Computed values

GGA-PBEsol run on TaW2Re (F-43m, cubic) (remark: doubtful) finished: density of states within about 0.2 eV of the Fermi energy = 0.451 states/eV per atom
GGA-PBE run on PdNi3Ge2Si2 (Pm, monoclinic), at 7.5 GPa finished: density of states within about 0.2 eV of the Fermi energy = 0.273 states/eV per atom
GGA-PBEsol run on Pd3Cu3Sn2 (R-3m, rhombohedral), at 16 GPa finished: density of states within about 0.2 eV of the Fermi energy = 0.279 states/eV per atom
DFT-LDA run on V4CN3 (Pm-3m), at 7.5 GPa finished: density of states within about 0.2 eV of the Fermi energy = 0.690 states/eV per atom
GGA-PBE run on PdNi3Ag2Sn2 (Pm, monoclinic), -0.75% biaxial strain in the (010) plane finished: density of states within about 0.2 eV of the Fermi energy = 0.595 states/eV per atom, energy difference ΔE with respect to the unstrained lattice = 0.959 meV atom⁻¹, mean in-plane stress (negative in compression) = -1.184 GPa
optB88-vdW run on L12 MgAg3, +0.5% biaxial strain in the (001) plane finished: density of states within about 0.2 eV of the Fermi energy = 0.282 states/eV per atom, Fermi-surface average of vF = 13.15 10⁵ m/s, energy difference ΔE with respect to the unstrained lattice = 0.319 meV atom⁻¹, mean in-plane stress (negative in compression) = 0.527 GPa
TPSS run on VIrSi2 (Pmc21, orthorhombic), -2% biaxial strain in the (001) plane finished: density of states within about 0.2 eV of the Fermi energy = 0.500 states/eV per atom
LDA+SOC run on W6PtAl (Pm-3, cubic), +1.5% biaxial strain in the (001) plane finished: density of states within about 0.2 eV of the Fermi energy = 0.545 states/eV per atom